At the r2SCAN+rVV10 level, Au3BN20O56(011) surface (P-1, #2) (remark: perhaps lowered by a distortion) shows a surface energy of 0.18 J/m².

At the r²SCAN level, SnRu5Sc6 (Immm, #71) shows a net moment of 0.00 μB per atom.

According to r²SCAN, AlZn3Rh4 (P4/mmm, #123) has a density of 9.95 g/cm³, an energy above competing phases of 1 meV/atom, a cohesive energy of 4.37 eV/atom and a states at Fermi level of 0.36 per eV per atom.

According to evGW0 from r2SCAN, BeZnSe2 (I-42d, #122) has a least direct gap by evGW0 of 4.27 eV.

According to r²SCAN, HgMgSc2 (Fm-3m, #225) has a shear modulus of 37 GPa and a Young's modulus of 93 GPa.

At the HSE level, Cs24Cr7NbO28 (P1) shows an energy of formation of -1.75 eV per atom.

At the HSE level, SrMo2O12As2 (P21/c, #14) shows a theoretical band gap of 4.34 eV.

At the r2SCAN+rVV10 level, Bi2Ca (Cmcm, #63) shows a shear modulus of 20 GPa and a Young's modulus of 51 GPa.